cubic ordered Cd$_{0.25}$Zn$_{0.75}$Se (space group P$\bar{4}$3m) was studied in a calculation of effective masses (r2SCAN on HSE06's structure, without spin-orbit coupling), where its splitting between the spin-up and spin-down conduction band minima equals 0.00 eV, its energy separation to the next conduction band at the CBM equals 1.92 eV, its minimum energy spacing between the highest and second-highest valence bands near the band edge equals 0.00 eV, its minimum eigenvalue of the hole effective-mass tensor equals 0.76 mₑ, its hole effective mass in the heaviest direction equals 0.76 mₑ and its splitting between the spin-up and spin-down valence band maxima equals 0.00 eV. Within a calculation of effective masses (r2SCAN on HSE06's structure, without spin-orbit coupling), monoclinic Ga2S3 (space group Cc) is found to have a splitting between the spin-up and spin-down conduction band minima of 0.00 eV, an energy separation to the next conduction band at the CBM of 0.54 eV, a minimum energy spacing between the highest and second-highest valence bands near the band edge of 0.51 eV, a minimum eigenvalue of the hole effective-mass tensor of 0.65 mₑ, a hole effective mass in the heaviest direction of 7.67 mₑ and a splitting between the spin-up and spin-down valence band maxima of 0.00 eV. Within a calculation of effective masses (r2SCAN on HSE06's structure, without spin-orbit coupling), tetragonal SrTa$_{2}$Sb$_{2}$O$_{9}$ (space group I4/mmm) is found to have a splitting between the spin-up and spin-down conduction band minima of 0.00 eV, an energy separation to the next conduction band at the CBM of 0.22 eV, a minimum energy spacing between the highest and second-highest valence bands near the band edge of 0.00 eV, a minimum eigenvalue of the hole effective-mass tensor of 2.84 mₑ, a hole effective mass in the heaviest direction of 10.77 mₑ and a splitting between the spin-up and spin-down valence band maxima of 0.00 eV. rhombohedral HgGa$_{4}$Sb$_{4}$Te (space group R3m) was studied in a calculation of effective masses (r2SCAN on HSE06's structure, without spin-orbit coupling), where its splitting between the spin-up and spin-down conduction band minima equals 0.00 eV, its energy separation to the next conduction band at the CBM equals 0.39 eV, its minimum energy spacing between the highest and second-highest valence bands near the band edge equals 0.00 eV, its minimum eigenvalue of the hole effective-mass tensor equals 0.24 mₑ, its hole effective mass in the heaviest direction equals 0.82 mₑ and its splitting between the spin-up and spin-down valence band maxima equals 0.00 eV.